Calculated properties

Crystal  System  Theory  Remark  Result
clean TiN(100)  reaction [C6H6N]* + InCp → C5H5* + [C6H6N]In (InCp = (cyclopentadienyl)indium) at a full inhibitor layer of aniline (bound by aniline → C6H6N* + ½ H2; 4.5 per nm²), 1.78 nm² cell, gas at 10 Pa  transition-state theory on rev-vdW-DF2//r²SCAN+rVV10  not checked against measurements; from a constrained structure, not a true saddle; with estimated vibrations  log10 γ (γ = reaction probability per collision) at 250 °C -42.5
bare Mo(110)  reaction MoO2Cl2 → MoO2Cl* + Cl* at a full inhibitor layer of tris(dimethylamino)(methyl)silane (bound by SiMe(NMe2)3 → SiC5H15N2* + C2H6N*; 1.3 per nm²), less one molecule per cell,, 1.54 nm² cell, gas at 10 Pa  transition-state theory on optB88-vdW//r²SCAN+rVV10  not checked against measurements; an upper limit; with estimated vibrations  log10 γ (γ = reaction probability per collision) at 400 °C 0.0
amorphous HfO₂ surface with an OH density of 6.7 nm⁻²  reaction [C6H6N]* + Hf(OiPr)4 → OiPr* + [C6H6N]Hf(OiPr)3 (Hf(OiPr)4 = tetraisopropoxohafnium) at a full inhibitor layer of aniline (bound by aniline + OH* → C6H6N* + H2O; 4.2 per nm²), less one molecule per cell,, 1.19 nm² cell, gas at 10 Pa  transition-state theory on HSE06-D3(BJ)//r²SCAN+rVV10  not checked against measurements; from a constrained structure, not a true saddle; one patch of a glass that a learned potential made; with estimated vibrations  log10 γ (γ = reaction probability per collision) at 250 °C -7.7